When Nb₂CaSrO₆ [I4̄2m, #121] is calculated with r²SCAN, the density of states within about 0.2 eV of the Fermi energy is 0.282 states/eV per atom.
When RhPt8 [I4/mmm] is calculated with r²SCAN, the density of states within about 0.2 eV of the Fermi energy is 1.811 states/eV per atom.
When AuNaTe₂ [C2/m, #12] ((001) plane strained biaxially by +2%) is calculated with SOGGA, the density of states within about 0.2 eV of the Fermi energy is 0.189 states/eV per atom, the ⟨vF⟩ is 7.922 10⁵ m/s, the total energy per atom referenced to zero strain is 4.154 meV/atom and the mean in-plane normal stress in the tension-positive convention is 1.110 GPa.
We ran optB88-vdW on V3BC3 [Imm2] and found that its density of states within about 0.2 eV of the Fermi energy is 0.707 states/eV per atom.
When IrNb [P4/mmm, #123] ((100) plane strained biaxially by -0.8%) is calculated with vdW-DF3-opt2, the density of states within about 0.2 eV of the Fermi energy is 0.796 states/eV per atom, the ⟨vF⟩ is 6.319 10⁵ m/s, the total energy per atom referenced to zero strain is 3.520 meV/atom and the mean in-plane normal stress in the tension-positive convention is -4.288 GPa.
We ran r²SCAN+D3(BJ) on alpha-MoB2 [P6/mmm] (+3% biaxial strain in the (11-20) plane) and found that its density of states within about 0.2 eV of the Fermi energy is 0.506 states/eV per atom, its ⟨vF⟩ is 6.369 10⁵ m/s, its total energy per atom referenced to zero strain is 30.08 meV/atom and its mean in-plane normal stress in the tension-positive convention is 17.81 GPa.
When VTi₃S₆ [R3̄, #148] is calculated with HSE06, the density of states within about 0.2 eV of the Fermi energy is 0.283 states/eV per atom, the spin polarization near EF is -8.06 % and the maximum atom-resolved spin moment is 2.112 Bohr magnetons.
When TaPd6Al [P4/mmm] (+2% uniaxial strain along [001], other dimensions held) is calculated with HSE06, the density of states within about 0.2 eV of the Fermi energy is 0.106 states/eV per atom.
When CuBaSO [Pmmm, #47] (+1.5% strain along the [001] axis, no transverse cell relaxation) is calculated with vdW-DF3-opt2, the density of states within about 0.2 eV of the Fermi energy is 0.455 states/eV per atom, the ⟨vF⟩ is 4.038 10⁵ m/s, the total energy per atom referenced to zero strain is 0.904 meV/atom and the uniaxial stress σ (positive in tension) is 1.386 GPa.
When PdLaO₄ [P1̄, #2] is calculated with optB88-vdW, the density of states within about 0.2 eV of the Fermi energy is 0.615 states/eV per atom.
We ran HSE06 on In₄PdNi₂ [R3̄m, #166] and found that its density of states within about 0.2 eV of the Fermi energy is 0.384 states/eV per atom.
When PdAs₂O₆ (palladium(II) metaarsenate) [P3̄1m, #162] ((101̄0) plane strained biaxially by +1%) is calculated with optB88-vdW, the density of states within about 0.2 eV of the Fermi energy is 0.445 states/eV per atom.
We ran rev-vdW-DF2 on ordered Mg₀.₅Zn₁.₅La [P4/mmm, #123] (sheared by +4.5% between the [110] and [001] axes) and found that its density of states within about 0.2 eV of the Fermi energy is 0.779 states/eV per atom.
When Ta2Re4Mo [C2/m] is calculated with r²SCAN, the density of states within about 0.2 eV of the Fermi energy is 0.676 states/eV per atom, the VRH shear modulus G is 150.8 GPa, the Young's modulus (Voigt–Reuss–Hill average) is 389.8 GPa, the Poisson's ratio νH in the Hill approximation is 0.292, the polycrystalline P-wave velocity is 5.318 km/s and the aggregate shear-wave velocity VS is 2.880 km/s.
We ran HSE06 on Al4NAs3 [Pmm2] and found that its density of states within about 0.2 eV of the Fermi energy is 0.009 states/eV per atom.
We ran HSE06 on Au2CuIn [I-4m2] and found that its density of states within about 0.2 eV of the Fermi energy is 0.245 states/eV per atom and its ⟨vF⟩ is 12.30 10⁵ m/s.
We ran WC on MnP-type SnPd (+0.8% strain applied along the [010] axis) and found that its density of states within about 0.2 eV of the Fermi energy is 0.252 states/eV per atom.
We ran PBEsol on Bi₂Sc₂TeSe [P4mm, #99] ((100) plane strained biaxially by -1%) and found that its density of states within about 0.2 eV of the Fermi energy is 0.184 states/eV per atom, its total energy per atom referenced to zero strain is 1.202 meV/atom and its mean in-plane normal stress in the tension-positive convention is -0.798 GPa.
When PbGaZn₄Ag₂Ba₂ [C2, #5] (-0.8% strain applied along the [010] axis) is calculated with r²SCAN, the density of states within about 0.2 eV of the Fermi energy is 0.424 states/eV per atom, the total energy per atom referenced to zero strain is 0.090 meV/atom and the uniaxial stress σ (positive in tension) is -0.332 GPa.
When Nb2Ru3Mo4 [P-3m1] is calculated with TM, the density of states within about 0.2 eV of the Fermi energy is 1.051 states/eV per atom.
We ran LDA on PdRuSb [F4̄3m, #216] and found that its density of states within about 0.2 eV of the Fermi energy is 0.577 states/eV per atom and its ⟨vF⟩ is 5.230 10⁵ m/s.
When Sn₂Zr₅C₃ [R3̄m, #166] (lattice parameters set to Zr₅Zn₂C₃ values) is calculated with r²SCAN+SOC, the density of states within about 0.2 eV of the Fermi energy is 0.264 states/eV per atom.
When AlGa₂Ni₄La [R3̄m, #166] is calculated with PBEsol, the density of states within about 0.2 eV of the Fermi energy is 0.627 states/eV per atom.
When In₂Ca [P6₃/mmc, #194] ((112̄0) plane strained biaxially by +3%) is calculated with r²SCAN, the density of states within about 0.2 eV of the Fermi energy is 0.139 states/eV per atom, the total energy per atom referenced to zero strain is 12.10 meV/atom and the mean in-plane normal stress in the tension-positive convention is 2.291 GPa.
We ran HSE06 on Al₅Cu₂Ti [I4/mmm, #139] and found that its density of states within about 0.2 eV of the Fermi energy is 0.262 states/eV per atom.
When PuGe [Pnma, #62] is calculated with HSE12, the density of states within about 0.2 eV of the Fermi energy is 0.262 states/eV per atom, the spin polarization near EF is 6.41 % and the maximum atom-resolved spin moment is 5.019 Bohr magnetons.
When Ni₃W [P6₃/mmc, #194] ((112̄0) plane strained biaxially by +3.6%) is calculated with v2-sregTM, the density of states within about 0.2 eV of the Fermi energy is 0.892 states/eV per atom.
We ran r²SCAN on Ni₄PdMnFe₂ [P4/mmm, #123] and found that its density of states within about 0.2 eV of the Fermi energy is 0.606 states/eV per atom, its spin polarization near EF is -53.52 %, its maximum atom-resolved spin moment is 3.598 Bohr magnetons and its mL (most magnetic element) is 0.057 Bohr magnetons.
When β′-CdAg ((001) plane strained biaxially by +1.5%) is calculated with r²SCAN, the density of states within about 0.2 eV of the Fermi energy is 0.248 states/eV per atom, the ⟨vF⟩ is 15.70 10⁵ m/s and the mean in-plane normal stress in the tension-positive convention is 0.117 GPa.
When NiPt₂Ru₃ [P3m1, #156] is calculated with PBEsol+SOC, the density of states within about 0.2 eV of the Fermi energy is 1.242 states/eV per atom.
When AlPtSr₂ [R3m, #160] ((0001) plane strained biaxially by +2.4%) is calculated with HSE06, the density of states within about 0.2 eV of the Fermi energy is 0.682 states/eV per atom, the ⟨vF⟩ is 5.335 10⁵ m/s and the mean in-plane normal stress in the tension-positive convention is 1.730 GPa.
We ran PBEsol on PbPd₇ [Fm3̄m, #225] (under 4 GPa) and found that its density of states within about 0.2 eV of the Fermi energy is 1.232 states/eV per atom.